Relaxed structures from a DFT study of these cases:
- Rh in place of one Mo atom in the top plane of the Mo(100) surface
- Rh in place of one Mo atom 1.4 Å below the Mo(100) surface
- Rh in place of one Mo atom 3.0 Å below the Mo(100) surface
- Rh in place of one Mo atom 4.6 Å below the Mo(100) surface

They can include metastable forms, forms that only their symmetry keeps from distorting, and reference structures, such as a clean host or a free molecule. Many lattices were held, and may come from another functional. Learned potentials proposed many of the starting structures, and made any amorphous part.

A slab (55 Mo and 1 Rh atoms), relaxed in rev-vdW-DF2 with the first 16 atoms held:
56
Lattice="8.9059 0 0 0 8.9059 0 0 0 22.9" pbc="T T F"
Mo 2.227 0 5.5
Mo 6.679 0 5.5
Mo 0 2.227 5.5
Mo 4.453 2.227 5.5
Mo 2.227 4.453 5.5
Mo 6.679 4.453 5.5
Mo 0 6.679 5.5
Mo 4.453 6.679 5.5
Mo 0 0 7.074
Mo 4.453 0 7.074
Mo 2.227 2.227 7.074
Mo 6.679 2.227 7.074
Mo 0 4.453 7.074
Mo 4.453 4.453 7.074
Mo 2.227 6.679 7.074
Mo 6.679 6.679 7.074
Mo 2.226 0.001 8.617
Mo 6.68 0.001 8.617
Mo 0 2.227 8.61
Mo 4.453 2.227 8.615
Mo 2.226 4.452 8.617
Mo 6.68 4.452 8.617
Mo 0 6.679 8.614
Mo 4.453 6.679 8.632
Mo 2.228 2.227 10.216
Mo 6.678 2.227 10.216
Mo 0 4.455 10.216
Mo 4.453 4.459 10.221
Mo 2.233 6.68 10.221
Mo 6.673 6.679 10.221
Mo 0 8.904 10.216
Mo 4.453 8.9 10.221
Mo 4.453 2.226 11.743
Mo 0 6.679 11.743
Mo 2.226 0.001 11.764
Mo 6.68 0.001 11.764
Mo 0 2.227 11.753
Mo 2.226 4.452 11.764
Mo 6.68 4.452 11.764
Mo 4.453 6.68 11.797
Mo 0 0.009 13.396
Mo 4.453 0.043 13.378
Mo 2.218 2.227 13.396
Mo 6.688 2.227 13.396
Mo 0 4.444 13.396
Mo 4.453 4.411 13.378
Mo 2.184 6.679 13.378
Mo 6.722 6.679 13.378
Rh 4.453 6.68 14.719
Mo 0 2.228 14.762
Mo 4.453 2.227 14.759
Mo 2.273 4.501 14.76
Mo 6.632 4.502 14.76
Mo 0.001 6.68 14.759
Mo 2.273 8.861 14.759
Mo 6.633 8.86 14.759

A slab (55 Mo and 1 Rh atoms), relaxed in rev-vdW-DF2 with the first 16 atoms held:
56
Lattice="8.9059 0 0 0 8.9059 0 0 0 22.9" pbc="T T F"
Mo 2.227 0 5.5
Mo 6.679 0 5.5
Mo 0 2.227 5.5
Mo 4.453 2.227 5.5
Mo 2.227 4.453 5.5
Mo 6.679 4.453 5.5
Mo 0 6.679 5.5
Mo 4.453 6.679 5.5
Mo 0 0 7.074
Mo 4.453 0 7.074
Mo 2.227 2.227 7.074
Mo 6.679 2.227 7.074
Mo 0 4.453 7.074
Mo 4.453 4.453 7.074
Mo 2.227 6.679 7.074
Mo 6.679 6.679 7.074
Mo 2.226 0 8.617
Mo 6.679 0.001 8.627
Mo 4.453 2.227 8.617
Mo 8.903 2.228 8.622
Mo 2.225 4.455 8.622
Mo 6.679 4.453 8.631
Mo 0 6.68 8.631
Mo 4.452 6.68 8.627
Mo 0.005 0.006 10.217
Mo 4.453 0 10.216
Mo 2.224 2.229 10.232
Mo 6.675 2.225 10.206
Mo 4.447 4.448 10.217
Mo 0.002 4.451 10.209
Mo 2.228 6.684 10.206
Mo 6.681 6.677 10.2
Mo 2.236 0.03 11.75
Mo 0.008 2.224 11.76
Mo 4.423 2.216 11.751
Mo 2.229 4.445 11.76
Mo 6.674 4.458 11.786
Mo 4.456 6.676 11.77
Mo 8.901 6.685 11.786
Mo 6.683 8.902 11.77
Mo 6.636 2.225 13.342
Mo 2.228 6.723 13.342
Mo 0.067 0.04 13.378
Mo 4.444 0.009 13.376
Mo 0.044 4.409 13.358
Mo 4.413 4.387 13.378
Mo 6.663 6.696 13.352
Rh 2.135 2.32 13.61
Mo 6.887 0.059 14.794
Mo 4.515 2.115 14.77
Mo 8.601 2.205 14.83
Mo 6.842 4.594 14.82
Mo 2.247 4.758 14.83
Mo 4.395 6.471 14.794
Mo 8.766 6.516 14.82
Mo 2.337 8.844 14.769

A slab (55 Mo and 1 Rh atoms), relaxed in rev-vdW-DF2 with the first 16 atoms held:
56
Lattice="8.9059 0 0 0 8.9059 0 0 0 22.9" pbc="T T F"
Mo 2.227 0 5.5
Mo 6.679 0 5.5
Mo 0 2.227 5.5
Mo 4.453 2.227 5.5
Mo 2.227 4.453 5.5
Mo 6.679 4.453 5.5
Mo 0 6.679 5.5
Mo 4.453 6.679 5.5
Mo 0 0 7.074
Mo 4.453 0 7.074
Mo 2.227 2.227 7.074
Mo 6.679 2.227 7.074
Mo 0 4.453 7.074
Mo 4.453 4.453 7.074
Mo 2.227 6.679 7.074
Mo 6.679 6.679 7.074
Mo 2.226 0 8.613
Mo 6.681 0 8.616
Mo 4.458 2.232 8.613
Mo 8.902 2.231 8.624
Mo 2.225 4.453 8.609
Mo 4.458 6.674 8.613
Mo 8.902 6.675 8.625
Mo 6.681 4.453 8.658
Mo 4.452 0 10.214
Mo 8.903 0 10.209
Mo 2.227 2.23 10.219
Mo 6.682 2.208 10.196
Mo 0.02 4.453 10.199
Mo 4.438 4.453 10.208
Mo 2.227 6.676 10.219
Mo 6.682 6.698 10.196
Mo 2.234 0 11.74
Mo 4.456 2.246 11.748
Mo 2.242 4.453 11.749
Mo 4.456 6.66 11.748
Mo 6.67 0 11.771
Mo 8.893 2.248 11.779
Rh 6.683 4.453 11.83
Mo 8.893 6.658 11.779
Mo 0.034 0 13.351
Mo 4.452 0 13.38
Mo 2.243 2.223 13.395
Mo 6.622 2.205 13.365
Mo 0.106 4.453 13.381
Mo 4.4 4.453 13.441
Mo 2.243 6.683 13.394
Mo 6.622 6.701 13.365
Mo 2.259 0.001 14.753
Mo 6.95 0 14.829
Mo 4.456 2.189 14.76
Mo 8.64 2.245 14.804
Mo 2.29 4.453 14.781
Mo 6.929 4.453 14.754
Mo 4.456 6.717 14.76
Mo 8.64 6.661 14.804

A slab (55 Mo and 1 Rh atoms), relaxed in rev-vdW-DF2 with the first 16 atoms held:
56
Lattice="8.9059 0 0 0 8.9059 0 0 0 22.9" pbc="T T F"
Mo 2.227 0 5.5
Mo 6.679 0 5.5
Mo 0 2.227 5.5
Mo 4.453 2.227 5.5
Mo 2.227 4.453 5.5
Mo 6.679 4.453 5.5
Mo 0 6.679 5.5
Mo 4.453 6.679 5.5
Mo 0 0 7.074
Mo 4.453 0 7.074
Mo 2.227 2.227 7.074
Mo 6.679 2.227 7.074
Mo 0 4.453 7.074
Mo 4.453 4.453 7.074
Mo 2.227 6.679 7.074
Mo 6.679 6.679 7.074
Mo 2.227 0 8.624
Mo 6.683 0 8.61
Mo 4.457 2.23 8.619
Mo 8.902 2.231 8.615
Mo 2.228 4.453 8.614
Mo 4.457 6.676 8.619
Mo 8.902 6.675 8.615
Mo 6.681 4.453 8.659
Mo 0 0 10.22
Mo 4.456 0 10.213
Mo 2.228 2.228 10.213
Mo 6.677 2.202 10.201
Mo 0.029 4.453 10.201
Mo 4.428 4.453 10.197
Mo 2.228 6.678 10.212
Mo 6.677 6.703 10.201
Mo 2.217 0 11.775
Mo 6.696 0 11.752
Mo 4.477 2.245 11.768
Mo 8.877 2.25 11.752
Mo 2.223 4.453 11.771
Rh 6.698 4.453 11.766
Mo 4.477 6.661 11.767
Mo 8.876 6.656 11.752
Mo 4.491 0 13.343
Mo 8.89 0 13.392
Mo 2.196 2.237 13.356
Mo 6.682 2.19 13.417
Mo 0.036 4.452 13.418
Mo 4.464 4.453 13.38
Mo 2.196 6.669 13.356
Mo 6.682 6.716 13.418
Mo 6.723 4.452 14.702
Mo 2.478 0.001 14.812
Mo 6.718 0 14.782
Mo 4.224 2.189 14.81
Mo 8.845 2.251 14.755
Mo 2.464 4.454 14.823
Mo 4.225 6.717 14.809
Mo 8.845 6.654 14.754

A slab (55 Mo and 1 Rh atoms), relaxed in rev-vdW-DF2 with the first 16 atoms held:
56
Lattice="8.9059 0 0 0 8.9059 0 0 0 22.9" pbc="T T F"
Mo 2.227 0 5.5
Mo 6.679 0 5.5
Mo 0 2.227 5.5
Mo 4.453 2.227 5.5
Mo 2.227 4.453 5.5
Mo 6.679 4.453 5.5
Mo 0 6.679 5.5
Mo 4.453 6.679 5.5
Mo 0 0 7.074
Mo 4.453 0 7.074
Mo 2.227 2.227 7.074
Mo 6.679 2.227 7.074
Mo 0 4.453 7.074
Mo 4.453 4.453 7.074
Mo 2.227 6.679 7.074
Mo 6.679 6.679 7.074
Mo 2.255 0 8.596
Mo 6.653 0 8.597
Mo 4.452 2.23 8.628
Mo -0.001 2.252 8.596
Mo 2.231 4.453 8.627
Mo 6.679 4.453 8.628
Mo -0.001 6.654 8.596
Mo 4.452 6.676 8.628
Rh 0.003 0 10.178
Mo 4.455 0 10.207
Mo 2.195 2.197 10.206
Mo 6.711 2.195 10.205
Mo 0 4.453 10.212
Mo 4.456 4.453 10.21
Mo 2.195 6.708 10.205
Mo 6.711 6.711 10.205
Mo 2.259 0 11.793
Mo 6.661 0 11.803
Mo 4.451 2.228 11.767
Mo 8.903 2.259 11.796
Mo 2.231 4.453 11.764
Mo 6.684 4.453 11.77
Mo 8.903 6.647 11.796
Mo 4.451 6.678 11.767
Mo 0.025 0 13.294
Mo 4.478 0 13.377
Mo 2.21 2.228 13.357
Mo 6.655 2.235 13.362
Mo 0.03 4.453 13.394
Mo 4.47 4.453 13.368
Mo 2.21 6.678 13.357
Mo 6.655 6.67 13.362
Mo 2.419 0 14.793
Mo 6.947 -0.001 14.807
Mo 4.25 2.21 14.795
Mo 8.691 2.178 14.801
Mo 2.426 4.453 14.792
Mo 6.885 4.454 14.799
Mo 4.251 6.696 14.795
Mo 8.692 6.727 14.801
